First-principles data

| formula | space group | theory | result |
|---|---|---|---|
| Rh$_2$NiZr$_3$ | No. 65 | r²SCAN | average Bader volume per Zr atom 13.9 Å^3; average Bader volume per Ni atom 17.9 Å^3; average Bader volume per Rh atom 21.9 Å^3 |
| o-SiP$_2$ | No. 55 | r2SCAN+rVV10 | 44 component of the elastic stiffness tensor in Voigt notation 4.6 GPa; 55 component of the elastic stiffness tensor in Voigt notation 44.2 GPa; 66 component of the elastic stiffness tensor in Voigt notation 11.0 GPa |
| Bi$_4$CsF$_{13}$ | No. 82 | r²SCAN | EFG V$_{zz}$ (Cs) -14.3 ×10²¹ V/m²; (V$_{xx}$ − V$_{yy}$)/V$_{zz}$ at the Cs site 0.00; Cs quadrupolar coupling constant C$_Q$ (absolute value) 1.19 MHz; highest NQR transition frequency for Cs 0.255 MHz; EFG V$_{zz}$ (Bi) -34.8 ×10²¹ V/m²; (V$_{xx}$ − V$_{yy}$)/V$_{zz}$ at the Bi site 0.32 |
| CaAg4F7 | P-1 | r²SCAN | Ag 4d contribution to N(E$_F$) in states per eV per Ag atom 0.17; Ca 3d contribution to N(E$_F$) in states per eV per Ca atom 0.003; F 2p contribution to N(E$_F$) in states per eV per F atom 0.047 |